Calculated properties

| Crystal | Case | Theory | Remark | ⟨ICOHP⟩ of intact O–Y back bonds, before modification, surface O sites taking up 1 added H [eV] | Back-bond strength as mean ICOHP after modification, intact O–Y bonds of surface O bonded to 1 added H [eV] |
|---|---|---|---|---|---|
| HF adsorbed at 3.1 nm⁻² on fluorinated bixbyite Y2O3(111) bearing 3.1 bridge-bonded F per nm² | 1.94 nm² surface cell | r2SCAN+rVV10 | a rebuilt layer, which a real surface needn't reach; from a provisional projection | -4.39 | -2.37 |